Calculated properties

r2SCAN meta-GGA predicts that the (100) facet of PtCo2 (space group C2/m) (film 7.7 angstroms in thickness) has a net magnetic moment μ of 1.5 μ_B/atom.
DFT-LDA predicts that Cl substituting for Br (next to 3 Na and 3 Sn) in a sheet of NaSnBr3 (1 in 12) has an ionization potential of 6.6 eV.
GGA-PBEsol predicts that Ga2In3P5 (space group Imm2) has a hole effective mass (harmonic mean over directions) of 0.158 m_e, a Hill shear modulus of 38.79 GPa, a VRH Young's modulus of 98.85 GPa, a Poisson's ratio (Voigt–Reuss–Hill average) of 0.274 and a H_V (empirical estimate) of 5.857 GPa.
r2SCAN meta-GGA predicts that a Li dopant on a Nb site in C15 Co2Nb (space group Fd-3m) (site fraction 1/8) has a density of electronic states g(E) within roughly 0.4 eV on either side of the Fermi level of 1.036 states/eV per atom and a spin polarisation of the electronic states near the Fermi level of -16.29 %.
GGA-PBEsol gives CuScBaSe3 (space group P21/m) a Hill shear modulus of 30.32 GPa, a VRH Young's modulus of 76.22 GPa, a Poisson's ratio (Voigt–Reuss–Hill average) of 0.257, an isotropic aggregate V_P of 4.085 km/s and an isotropic aggregate V_S of 2.337 km/s.
r2SCAN meta-GGA gives the (010) facet of Ag2SiTe3 (space group Cc) (film 19.9 angstroms in thickness) an average nearest-neighbor distance ⟨d_NN⟩ of 2.586 Å, a slab thickness between the outermost nuclei of 18.78 Å and a minimum interatomic distance of 2.455 Å.
PBEsol+DMFT predicts that Mn3GeC (space group I4/mcm) has a largest long-lived d-shell local moment in the paramagnetic state of 1.132 μB and a largest instantaneous d-shell moment m_inst of 2.280 μB.
r2SCAN+rVV10 predicts that a neutral Se monovacancy (site 6 of 7) in V2Mo2Se7Te (space group Cm) (relative to the pure elements, supercell of 24 atoms) (remark: doubtful: it includes the strain energy of another functional's geometry) has an energy of formation of 2.5 eV.